When Zn substituting for Nb (12-fold site) in Nb5Te4 in I4/m (1 in 25) is calculated with vdW-DF2, the N(E) within ~0.4 eV of EF is 0.496 states/eV per atom. We ran HISS on the (100) SrCuPtGe2 surface in No. 119 (12.9 Å thick) and found that its calculated band-gap energy is 0.00 eV. When Te_As (site 1 of 2) in In2Ga2PAs3 in No. 5 (1 in every 12 substituted) is calculated with r2SCAN, the unit-cell edge length a is 13.00 Å, the b is 5.906 Å, the c-axis lattice parameter is 5.906 Å, the mean dopant-site bond length (CN = 4) is 2.795 Å and the volume change per atom is 2.717 %. We ran r2SCAN+D3(BJ) on the (001) surface of MgIn2 in C2/c (6.9 Å film) (remark: doubtful) and found that its N(E) within ~0.2 eV of EF is 0.624 states/eV per atom. We ran r2SCAN+rVV10 on the (11-20) AlB2-type ScZn2 surface (6.4 Å thick) and found that its N(E) within ~0.2 eV of EF is 1.051 states/eV per atom. When Sn_In in Hf5NbIn2 in No. 12 (1 in every 8 substituted) is calculated with PBEsol (remark: doubtful: it relaxed to a cell whose proportions differ from the given one's by over 8%), the ΔE_sub is -0.23 eV. We ran PBEsol on Ra2Mg2SbPH2 in No. 6 and found that its hole effective mass mh* harmonically averaged over directions is 0.670 m₀ and its mixing energy relative to RaMgPH and RaMgSbH in the P3m1 structure is 8.505 meV atom⁻¹. When neutral O_i in Co5NiSe8 in No. 119 (relative to the pure elements, supercell of 28 atoms) is calculated with WC (remark: doubtful: it includes the strain energy of another functional's geometry), the E_form is -0.36 eV. We ran LDA on neutral Zr_V in HfZrV4 in No. 216 (24-atom simulation cell) and found that its N(E) within ~0.4 eV of EF is 1.720 states/eV per atom. We ran r2SCAN+D3(BJ) on the (10-10) La6AlSb2 surface in No. 189 (22.0 Å thick) and found that its surface energy γ is 0.95 J m⁻². We ran LDA on W_Ti in Zr2TiC3 in No. 139 (1 in every 5 substituted) (remark: doubtful: it includes the strain energy of another functional's geometry) and found that its ΔE_sub is 0.99 eV. We ran rev-vdW-DF2 on the (110) Zr2AuZn surface in No. 123 (8.7 Å thick) (remark: doubtful: it includes the strain energy of another functional's geometry) and found that its surface energy γ is 1.68 J m⁻². When the (110) FeBi2F8 surface in No. 12 (11.5 Å thick) is calculated with HSE06, the CBM depth below vacuum is 2.50 eV. When Nb_Ti in L12 TiCo3 in No. 221 (1 in every 8 substituted) is calculated with r2SCAN (remark: doubtful), the ΔE_sub is 0.75 eV. When the (100) InAlSe2 surface in No. 2 (9.9 Å thick) is calculated with HISS, the CBM depth below vacuum is 3.51 eV. When a neutral Cd vacancy in CdHgSe2 in I-42d (32-atom cell, from the pure elements) is calculated with vdW-DF (remark: doubtful: it includes the strain energy of another functional's geometry), the E_form is 2.12 eV.